Calculated properties

At the PET-MAD-S 1.6 (machine-learned potential) level, NbRuO4 (#65) ((010)-plane biaxial strain: +0.5%) shows a strain energy E_s of 1.064 meV/atom and an average of the two in-plane principal stresses (tension taken as positive) of 2.961 GPa. At the PBE level, an atomically thin sheet of ordered W0.5Mo0.5S2 (in-plane ε_xx = ε_yy = -1%) shows a strain energy E_s of 3.477 meV/atom and a mean in-plane 2D stress (positive = tensile) of -1.765 N/m. At the rigid-ion Morse (force field) level, ordered Mg0.375Zn0.625O (#156) (under biaxial strain of +2% in the (11-20) plane, other dimensions fixed) shows a strain energy E_s of 8.129 meV/atom and an average of the two in-plane principal stresses (tension taken as positive) of 5.303 GPa. According to PBE, MgFeO2 (#47) ((001)-plane biaxial strain: +1%) has a strain energy E_s of 1.516 meV/atom and an average of the two in-plane principal stresses (tension taken as positive) of 2.425 GPa. At the r²SCAN level, NaCl-type LaAs (under biaxial strain of -3% in the (001) plane, other dimensions fixed) shows a strain energy E_s of 34.47 meV/atom and an average of the two in-plane principal stresses (tension taken as positive) of -6.686 GPa. According to PBE, Sn3GeSi2N8 (#6) (under biaxial strain of +1.5% in the (100) plane, other dimensions fixed) has a strain energy E_s of 5.704 meV/atom and an average of the two in-plane principal stresses (tension taken as positive) of 4.561 GPa. According to PBEsol, MgCdGa2Al2O8 (#44) (uniaxially strained by +1% along [100]) has a strain energy E_s of 0.609 meV/atom and a σ_uniaxial (tensile > 0) of 2.009 GPa. At the PBEsol level, CaTiMoO6 (P312) (+1% uniaxial strain along [0001]) shows a strain energy E_s of 0.257 meV/atom and a σ_uniaxial (tensile > 0) of 0.924 GPa. According to PET-OMAD-S (machine-learned potential), ScInAlN3 (#107) (under uniaxial strain of +2% in the [110] direction, other dimensions fixed) has a strain energy E_s of 4.197 meV/atom and a σ_uniaxial (tensile > 0) of 5.909 GPa. According to LDA, WSnSe4 (P-6m2) (+1.2% biaxial strain in the (0001) plane) (remark: doubtful) has a strain energy E_s of 3.014 meV/atom. At the PBE+D3(BJ) level, fluorite-type BaCl2 (uniaxially strained by +0.5% along [001]) shows a strain energy E_s of 0.106 meV/atom and a σ_uniaxial (tensile > 0) of 0.206 GPa. According to PBE, an atomically thin sheet of MoSSe (uniaxial strain ε_yy = -0.8%, y in-plane and ⊥ shortest lattice vector) has a strain energy E_s of 0.766 meV/atom and a uniaxial stress (tension positive) of -0.930 N/m. At the CHGNet 0.3.0 (machine-learned potential) level, α-quartz GeO2 (P3221) (-0.75% biaxial strain in the (11-20) plane) shows a strain energy E_s of 0.326 meV/atom and an average of the two in-plane principal stresses (tension taken as positive) of -0.476 GPa. At the LDA level, zinc-blende InSb (F-43m) (+3% biaxial strain in the (001) plane) shows a strain energy E_s of 10.63 meV/atom and an average of the two in-plane principal stresses (tension taken as positive) of 1.680 GPa. According to MACE-MPA-0 (machine-learned potential), SiO2 (#33) (uniaxially strained by +1.5% along [001]) has a strain energy E_s of 0.736 meV/atom and a σ_uniaxial (tensile > 0) of 0.968 GPa. At the MACE-MPA-0 (machine-learned potential) level, K3CoF6 (#225) (under biaxial strain of +4.5% in the (001) plane, other dimensions fixed) shows a strain energy E_s of 11.00 meV/atom and an average of the two in-plane principal stresses (tension taken as positive) of 1.723 GPa. At the GFN1-xTB (tight binding) level, ordered Ga1.5Al0.5O3 (#8) (uniaxially strained by +1% along [010]) shows a strain energy E_s of 0.463 meV/atom and a σ_uniaxial (tensile > 0) of 1.347 GPa. According to PET-OMat-S (machine-learned potential), IrCo2Pt (#12) ((001)-plane biaxial strain: +2%) has a strain energy E_s of 11.39 meV/atom and an average of the two in-plane principal stresses (tension taken as positive) of 6.671 GPa. At the PBEsol level, K3TaNb2O9 (#8) ((001)-plane biaxial strain: +1%) shows a strain energy E_s of 1.231 meV/atom and an average of the two in-plane principal stresses (tension taken as positive) of 1.675 GPa. At the PBEsol level, wurtzite CdTe ((11-20)-plane biaxial strain: -2%) shows a strain energy E_s of 5.464 meV/atom and an average of the two in-plane principal stresses (tension taken as positive) of -1.146 GPa. At the MACE-MPA-0 (machine-learned potential) level, an atomically thin sheet of VZrSe4 (in-plane ε_xx = ε_yy = +1.2%) shows a strain energy E_s of 2.132 meV/atom and a mean in-plane 2D stress (positive = tensile) of 0.731 N/m. According to MACE-MPA-0 (machine-learned potential), SrNi2As2 (#139) ((001)-plane biaxial strain: -2.4%) has a strain energy E_s of 5.857 meV/atom and an average of the two in-plane principal stresses (tension taken as positive) of -1.895 GPa. At the SevenNet-l3i5 (machine-learned potential) level, Cs2SnGeI6 (#83) (under uniaxial strain of -3% in the [001] direction, other dimensions fixed) shows a strain energy E_s of 5.005 meV/atom and a σ_uniaxial (tensile > 0) of -1.231 GPa. At the SevenNet-0 (machine-learned potential) level, La2NiTi3O10 (I-4m2) (+1.5% biaxial strain in the (110) plane) shows a strain energy E_s of 3.591 meV/atom and an average of the two in-plane principal stresses (tension taken as positive) of 3.072 GPa.